crystal, system, method, remark, "O 1s binding energy shift without final-state effects, relative to the O average in the defect-free film [eV]", initial-state O 1s core-level binding energy shift relative to the same atom in the defect-free structure [eV]
amorphous InGaZnO4, "O atom (neighbours Ga at 1.86 Å (which has 5 O), Ga at 1.88 Å (5 O), Zn at 1.89 Å (4 O); 2.9 Å from the defect) at an O vacancy holding one H (charge -1; as H on metal; the missing O was bonded to 1 In, 2 Ga and 1 Zn; nearest metals Zn at 1.8 Å, Ga at 2.2 Å, Ga at 2.4 Å, In at 2.5 Å and Ga at 2.9 Å)", DFT (r2SCAN), "not checked against measurements; a learned potential made the glass; it may ionize in a larger cell; metals trap two of the electrons, and in HSE06 such forms are almost never as stable as charge +1; includes a lasting rearrangement of the glass; without the cell's charged background, about 0.2 eV higher per unit of positive charge; with the core hole its sign may differ", -0.51, -0.68